Calculated properties

r²SCAN run on WFe2CoP2 [Pmn21], transition: Curie finished: magnetic disordering energy = 59 meV per spin, local magnetic moment ratio m_disordered/m_ordered = 87 %, P(spin-disordered) − P(spin-ordered) = -0.5 GPa